Computed values

crystal	case	functional	remark	result
a-Ga-Zn-O (cation ratio Ga:Zn = 1:2)	O atom (bonded to 1 Ga and 3 Zn; 3.79 Å from the defect) at an O vacancy (charge 0; the missing O was bonded to 1 Ga and 3 Zn; nearest metals Zn at 1.4 Å, Zn at 1.8 Å, Zn at 1.8 Å, Ga at 3.2 Å and Zn at 3.2 Å)	r2SCAN	such values missed their lab check; a learned potential made the glass; includes a lasting rearrangement of the glass	quadrupole coupling C_Q of ¹⁷O 3.40 MHz; field-gradient asymmetry η 0.57
am-InGaZnO4	O atom (bonded to 1 In and 2 Ga; to 3 Ga without the defect; 2.63 Å from the defect) at an O vacancy holding one H (charge -1; as H on metal; the missing O was bonded to 1 In, 1 Ga and 1 Zn; nearest metals Zn at 1.7 Å, In at 1.9 Å, Ga at 2.3 Å, Ga at 2.6 Å and Ga at 3.1 Å)	r2SCAN	such values missed their lab check; a learned potential made the glass; it may ionize in a larger cell; metals trap two of the electrons, and in HSE06 such forms are almost never as stable as charge +1	quadrupole coupling C_Q of ¹⁷O 5.51 MHz; field-gradient asymmetry η 0.69
a-In-Ga-O (cation ratio In:Ga = 2:1)	O atom (bonded to 2 In and 1 Ga at 1.92 to 2.13 Å) (the higher in coupling of 2 such), no defects, quench #3	r2SCAN	such values missed their lab check; a learned potential made the glass	quadrupole coupling C_Q of ¹⁷O 4.73 MHz; field-gradient asymmetry η 0.41
a-Ga-Zn-O (cation ratio Ga:Zn = 2:1)	O atom (bonded to 1 Ga and 2 Zn; 3.63 Å from the defect) at an O vacancy holding one H (charge +1; as H on metal; the missing O was bonded to 2 Ga and 2 Zn; nearest metals Ga at 1.7 Å, Ga at 2.2 Å, Zn at 2.5 Å, Zn at 2.5 Å and Zn at 2.9 Å)	r2SCAN	such values missed their lab check; a learned potential made the glass	quadrupole coupling C_Q of ¹⁷O 5.34 MHz; field-gradient asymmetry η 0.38
a-Ga-Zn-O (cation ratio Ga:Zn = 1:5)	O atom (bonded to 4 Zn at 1.95 to 2.05 Å), no defects, quench #4	r2SCAN	such values missed their lab check; a learned potential made the glass	quadrupole coupling C_Q of ¹⁷O -0.64 MHz; field-gradient asymmetry η 0.54
a-In-Zn-O (cation ratio In:Zn = 1:3)	O atom (bonded to 4 Zn; 3.87 Å from the defect) at an O vacancy (charge 0; the missing O was bonded to 1 In and 3 Zn; nearest metals In at 1.7 Å, Zn at 1.8 Å, Zn at 2.1 Å, Zn at 2.5 Å and In at 3.3 Å)	HSE06 on r2SCAN geometries	such values missed their lab check; a learned potential made the glass; it may ionize in a larger cell	quadrupole coupling C_Q of ¹⁷O 3.90 MHz
amorphous In-Ga-Zn oxide (In:Ga:Zn = 2:1:3)	O atom (bonded to 2 In and 2 Zn; 3.80 Å from the defect) at an O vacancy (charge +2; the missing O was bonded to 3 In and 1 Zn; nearest metals In at 2.1 Å, In at 2.4 Å, In at 2.7 Å, Zn at 2.8 Å and Zn at 3.4 Å)	LAK on r2SCAN geometries	such values missed their lab check; a learned potential made the glass; includes a lasting rearrangement of the glass	quadrupole coupling C_Q of ¹⁷O -2.54 MHz
am-Ga2O3	O atom (bonded to 3 Ga at 1.87 to 2.10 Å), no defects, quench #6	HSE06 on r2SCAN geometries	such values missed their lab check; a learned potential made the glass	quadrupole coupling C_Q of ¹⁷O 4.30 MHz
a-In-Zn-O (cation ratio In:Zn = 1:1)	O atom (bonded to 3 In and 1 Zn; 3.55 Å from the defect) at an O vacancy (charge +2; the missing O was bonded to 3 In and 1 Zn; nearest metals Zn at 1.8 Å, In at 2.5 Å, In at 2.7 Å, In at 2.7 Å and Zn at 3.0 Å)	HSE06 on r2SCAN geometries	such values missed their lab check; a learned potential made the glass; includes a lasting rearrangement of the glass	quadrupole coupling C_Q of ¹⁷O -2.76 MHz
a-In-Zn-O (cation ratio In:Zn = 1:5)	O atom (bonded to 4 Zn at 1.93 to 2.05 Å), no defects, quench #3	r2SCAN	such values missed their lab check; a learned potential made the glass	quadrupole coupling C_Q of ¹⁷O -0.88 MHz; field-gradient asymmetry η 0.41
a-In-Ga-O (cation ratio In:Ga = 1:2)	O atom (bonded to 1 In and 2 Ga; 3.32 Å from the defect) at an O vacancy (charge 0; the missing O was bonded to 1 In and 2 Ga; nearest metals Ga at 1.6 Å, In at 1.7 Å, Ga at 1.9 Å, Ga at 3.0 Å and Ga at 3.4 Å)	LAK on r2SCAN geometries	such values missed their lab check; a learned potential made the glass	quadrupole coupling C_Q of ¹⁷O 4.99 MHz
a-In-Ga-O (cation ratio In:Ga = 1:5)	O atom (bonded to 1 In and 2 Ga at 1.82 to 2.14 Å) (the lower in coupling of 2 such), no defects, quench #6	HSE06 on r2SCAN geometries	such values missed their lab check; a learned potential made the glass	quadrupole coupling C_Q of ¹⁷O 5.45 MHz
non-crystalline In–Ga–Zn oxide with [In]:[Ga]:[Zn] = 1:2:1	O atom (bonded to 1 In and 2 Ga at 1.82 to 2.10 Å) (the highest in coupling of 3 such), no defects, quench #5	r2SCAN	such values missed their lab check; a learned potential made the glass	quadrupole coupling C_Q of ¹⁷O 5.55 MHz; field-gradient asymmetry η 0.46
amorphous In-Zn oxide (In:Zn = 2:1)	O atom (bonded to 2 In and 1 Zn; 2.77 Å from the defect) at two interstitial H from a split H2 (charge 0; as one H on metal and a hydroxyl; the metals nearest to either H are Zn at 1.6 Å, Zn at 1.7 Å, In at 2.6 Å, Zn at 2.6 Å and In at 2.6 Å)	LAK on r2SCAN geometries	such values missed their lab check; a learned potential made the glass	quadrupole coupling C_Q of ¹⁷O 3.90 MHz
a-Ga-Zn-O (cation ratio Ga:Zn = 5:1)	O atom (bonded to 3 Ga and 1 Zn; to 3 Ga without the defect; 3.24 Å from the defect) at interstitial H (charge -1; as a hydroxyl; nearest metals Zn at 2.5 Å, Ga at 2.5 Å, Ga at 2.6 Å, Ga at 2.6 Å and Ga at 2.8 Å)	r2SCAN	such values missed their lab check; a learned potential made the glass; metals trap two of the electrons	quadrupole coupling C_Q of ¹⁷O 3.69 MHz; field-gradient asymmetry η 0.42
amorphous In-Ga-Zn oxide (In:Ga:Zn = 2:3:1)	O atom (bonded to 2 In and 1 Ga at 1.86 to 2.22 Å), defect-free, quenched sample 4	HSE06 on r2SCAN geometries	such values missed their lab check; a learned potential made the glass	quadrupole coupling C_Q of ¹⁷O 3.48 MHz